Within r²SCAN+rVV10, the reaction BH3(g) → BH2* + H* (dissociative adsorption) at the two atoms of one dimer (bare C and bare C) on otherwise H-passivated diamond(001)-2×1 (1.01 nm² cell) is found to have a d_B-C (new bond, final state) of 1.53 angstrom and a d_H-C (new bond, final state) of 1.10 angstrom.